{"formula": "NbVAu2", "sg": "P4/mmm, tetragonal", "xc": "RPA@r²SCAN", "mixing energy relative to NbAu and VAu in the P4/mmm structure [meV/atom]": 5.170}